Na solute atom at the Σ9 (114) symmetric tilt grain boundary about the [1$\bar{1}$0] axis in body-centred cubic Mo, solute on the Mo site 1.9 Å away from the interface plane, boundary area of 0.84 nm² per solute atom by r²SCAN (remark: this method missed its lab check) => segregation energy from a substitutional site in bulk Mo (negative if bound) -0.69 eV